First-principles data

crystal, symmetry, system, functional, remark, result
tetragonal ordered NiIn0.25Al0.75, P4/mmm, -, HISS, -, calculated band gap 0.00 eV
orthorhombic Al2NP, Pmc2_1, -3% equibiaxial strain in (010), ωB97X, -, calculated smallest direct gap 6.277 eV
Cu3AuN, Pm-3m, -, PBEsol, without LO-TO splitting, top optical phonon 557 cm⁻¹
RbK3Na4S4, I4mm, -, PBEsol, -, energy of formation -1.09 eV per atom
rhombohedral As2S2Se, R-3m, lattice parameters set to Sb2S2Se values, ωB97X, -, calculated smallest direct gap 5.790 eV
ScPt2Cd, Fmmm, -, MACE-MPA-0 (machine-learned potential), -, volume 17.4 Å³ per atom
orthorhombic Au4PtBa, Cmmm, -, HSE12s, -, density of states within about 0.4 eV of the Fermi level 0.261 states/eV per atom; highest zone-centre vibration of the computed cell 166.1 cm⁻¹; energy of mixing from BaPt5 and BaAu5 in the P6/mmm structure -46.42 meV/atom
LaAuZn2Ga, Imm2, -, rSCAN, -, density of states within about 0.2 eV of the Fermi level 0.548 states/eV per atom
Lu2O2S, P63/mmc, -, PBEsol, without LO-TO splitting, top optical phonon 537 cm⁻¹
Cd2SnO4, C2/m, -, rSCAN, -, hole mass (harmonic mean over directions) 1.376 m_e
monoclinic AlAgSSe, Pm, -, rVV10, -, energy of formation -0.58 eV per atom
monoclinic PtV2HfS8, C2/m, -, LDA, -, net moment 0.14 μB per atom
tetragonal RuCrZrTa, P4mm, -, r2SCAN, -, energy of formation -0.24 eV per atom
monoclinic Nb2SrSe6, C2/m, -, MS0, doubtful: it includes the strain energy of another functional's geometry, energy of formation -0.89 eV per atom
trigonal MoVP2, P-3m1, -, MACE-MPA-0 (machine-learned potential), without LO-TO splitting, top optical phonon 429 cm⁻¹
tetragonal PdTa2, I4/mcm, -, EAM (force field), -, shear modulus (Hill average) 60.24 GPa; Young's modulus (Hill average) 165.8 GPa; energy relative to the P4/nmm structure 223.8 meV/atom; Poisson's ratio (Hill average) 0.377; longitudinal speed of sound in a polycrystal 4.593 km/s; transverse speed of sound in a polycrystal 2.044 km/s